Computed values

crystal & case & functional & remark & thermochemical threshold E$_{th}$(0 K) [eV] \\
\hline
gas-phase dissociative ionization e⁻ + Cu(acac) → Cu + acac⁺ (rearranged) + 2 e⁻ & acac: acetylacetonato & ωB97M-V//ωB97X-D3(BJ) & not checked against measurements & 11.69 \\
gas-phase dissociative ionization e⁻ + BMe(OtBu) → B(OtBu)⁺ (as loosely held pieces) + CH3 + 2 e⁻ & - & B2GP-PLYP-D3(BJ)//ωB97X-D3(BJ) & not checked against measurements & 10.35 \\
gas-phase dissociative electron attachment e⁻ + Nb(OMe) → Nb + OCH3⁻ & - & ωB97M-V//ωB97X-D3(BJ) & not checked against measurements & 2.67 \\
gas-phase dissociative electron attachment e⁻ + AlMe2(NiPr2) → AlMe2 + NiPr2⁻ & - & r²SCAN-D4//ωB97X-D3(BJ) & not checked against measurements & 3.01 \\
gas-phase dissociative ionization e⁻ + InH(OMe) → In(OMe)⁺ + H + 2 e⁻ & - & ωB97M-V//ωB97X-D3(BJ) & not checked against measurements & 9.14 \\
dissociative electron capture by gaseous Te(NH$_{2}$)$_{2}$ to form the Te(NH$_{2}$)⁻ anion and neutral NH$_{2}$ & - & r²SCAN-D4//ωB97X-D3(BJ) & not checked against measurements & 0.63 \\
dissociative electron capture by gaseous ZnCl$_{2}$(C$_{2}$H$_{4}$) to form the ZnCl$_{2}$⁻ anion and neutral C$_{2}$H$_{4}$ & - & PBE0-D3(BJ)//ωB97X-D3(BJ) & not checked against measurements & -0.79 \\
the gas-phase dissociative ionization e⁻ + RhCp(CO)2 → Rh(CO)2 + Cp⁺ + 2 e⁻ & - & r²SCAN-D4//ωB97X-D3(BJ) & not checked against measurements & 11.92 \\
gas-phase dissociative electron attachment e⁻ + SnMe3(OPh) → SnMe2(OPh)⁻ + CH3 & - & r²SCAN-D4//ωB97X-D3(BJ) & not checked against measurements & 0.32 \\
dissociative attachment process e + CoCl(CO) → Cl⁻ + Co(CO) in the gas phase & - & ωB97M-V//ωB97X-D3(BJ) & not checked against measurements; spin-contaminated & 1.14 \\
gas-phase electron-impact dissociative ionization TiFCl$_{3}$ + e⁻ → F⁺ + TiCl$_{3}$ + 2e⁻ & - & PBE0-D3(BJ)//ωB97X-D3(BJ) & not checked against measurements & 22.75 \\
gas-phase dissociative electron attachment e⁻ + HfF4(NMe3) → HfF3(NMe3) + F⁻ & - & PBE0-D3(BJ)//ωB97X-D3(BJ) & not checked against measurements & 3.64 \\